bare Ru(0001), reaction Ru(tmm)(CO)3 → Ru(tmm)(CO)2* + CO* (Ru(tmm)(CO)3 = tricarbonyl(trimethylenemethane)ruthenium) at a full inhibitor layer of pinacolborane (bound by HBpin → BC6H12O2* + ½ H2; 2.5 per nm²), 1.57 nm² cell, gas at 10 Pa | transition-state theory on rev-vdW-DF2//r2SCAN+rVV10 (remark: not checked against measurements; from a constrained structure, not a true saddle; the final products' energy is unknown; the inhibitors move aside, over an unknown barrier; the top may be a constrained point on the way into the layer; with estimated vibrations) | log10 of the net rate per site in s⁻¹, ignoring competing reactions (150 °C) -36.9 | log10 of the net rate per site in s⁻¹, ignoring competing reactions (250 °C) -30.0 | log10 of the net rate per site in s⁻¹, ignoring competing reactions (350 °C) -25.3
monoclinic ZrO$_2$(-111), hydroxylated (4.5 bridging OH per nm²), tetrakis(dimethylamido)zirconium adsorbed on a full inhibitor layer of acetylacetone (enol) (bound by Hacac + OH* → C5H7O2* + H2O; 3.0 per nm²), A = 1.33 nm² per cell | transition-state theory on optB88-vdW//r2SCAN+rVV10 (remark: not checked against measurements; with estimated vibrations) | log10 of the rate constant of molecular desorption in s⁻¹ (150 °C) 10.2 | log10 of the rate constant of molecular desorption in s⁻¹ (250 °C) 11.9 | log10 of the rate constant of molecular desorption in s⁻¹ (350 °C) 13.0
bare TiN(100), Mo(CO)6 adsorbed on a full inhibitor layer of thiophene (bound by thiophene → C4H3S* + ½ H2; 3.9 per nm²), less one molecule per cell,, 1.78 nm² cell, gas at 10 Pa | transition-state theory on rev-vdW-DF2//r2SCAN+rVV10 (remark: not checked against measurements; with estimated vibrations) | log10 of the equilibrium fractional coverage by the intact molecule, ignoring reactions (250 °C) -7.3
a-MoO$_3$ with 4.1 OH/nm² (Mo native oxide model), reaction Ru(tmm)(CO)3 → Ru(tmm)(CO)2* + CO (Ru(tmm)(CO)3 = tricarbonyl(trimethylenemethane)ruthenium) at a full inhibitor layer of butanethiol (bound by BuSH + OH* → C4H9S* + H2O; 4.1 per nm²), 10 Pa gas pressure, 1.46 nm² cell | transition-state theory on rev-vdW-DF2//r2SCAN+rVV10 (remark: not checked against measurements; an unconfirmed saddle; one patch of a glass that a learned potential made; the separated products may be too high; with estimated vibrations) | log10 of the net rate per site in s⁻¹, ignoring competing reactions (150 °C) -26.0 | log10 of the net rate per site in s⁻¹, ignoring competing reactions (250 °C) -21.0 | log10 of the net rate per site in s⁻¹, ignoring competing reactions (350 °C) -17.5
bare W(110), reaction [C4H9S]* + WCl5 → Cl* + [C4H9S]WCl4 at a full inhibitor layer of butanethiol (bound by BuSH → C4H9S* + ½ H2; 6.1 per nm²), 1.48 nm² cell, gas at 10 Pa | transition-state theory on r2SCAN+rVV10 (remark: not checked against measurements; a higher saddle may lie on the way; an inhibitor lifts off the surface, over an unknown barrier; from a constrained structure, not a true saddle; includes a rearrangement of the surface; the adsorbed precursor is ionized, so this holds only at about one per cell; the separated products may be too high; the top may be a constrained point on the way into the layer; with estimated vibrations) | log10 of the net rate per site in s⁻¹, ignoring competing reactions (250 °C) -15.0 | log10 of the net rate per site in s⁻¹, ignoring competing reactions (400 °C) -11.8 | log10 of the net rate per site in s⁻¹, ignoring competing reactions (550 °C) -9.7
bare copper(111), tricarbonyl(1,3-cyclohexadiene)ruthenium adsorbed on a full inhibitor layer of 3-hexyne (bound by hexyne → C6H9* + ½ H2; 2.7 per nm²), less one molecule per cell,, 10 Pa gas pressure, 1.48 nm² cell | transition-state theory on r2SCAN+rVV10 (remark: not checked against measurements; the inhibitors move aside, over an unknown barrier; with estimated vibrations) | log10 of the equilibrium fractional coverage by the intact molecule, ignoring reactions (250 °C) -6.7
β-Si$_3$N$_4$(0001) terminated with 6.0 Cl/nm² and 6.0 NH/nm², reaction MoCl5 → MoCl4(Cl)* + Cl* (in which the surface's Si-Cl bond parts, with what it took from the surface in brackets), 10 Pa gas pressure, 1.50 nm² cell | transition-state theory on optB88-vdW//r2SCAN+rVV10 (remark: r2SCAN+rVV10 missed its lab check on sticking probabilities) | log10 of the net rate per site in s⁻¹, ignoring competing reactions (150 °C) -16.2 | log10 of the net rate per site in s⁻¹, ignoring competing reactions (250 °C) -13.3 | log10 of the net rate per site in s⁻¹, ignoring competing reactions (350 °C) -11.3 | log10 of the net rate per site in s⁻¹, ignoring competing reactions (450 °C) -10.2
bare platinum(111), reaction MoO2Cl2 → MoO2Cl* + Cl* at a full inhibitor layer of pyridine (bound by pyridine → C5H4N* + ½ H2; 4.2 per nm²), less one molecule per cell,, 10 Pa gas pressure, 1.67 nm² cell | transition-state theory on optB88-vdW//r2SCAN+rVV10 (remark: not checked against measurements; the product can fall back, so it assumes a further step that takes 1 s; with estimated vibrations) | log10 of the net rate per site in s⁻¹, ignoring competing reactions (250 °C) -0.9 | log10 of the net rate per site in s⁻¹, ignoring competing reactions (400 °C) -3.5 | log10 of the net rate per site in s⁻¹, ignoring competing reactions (550 °C) -5.2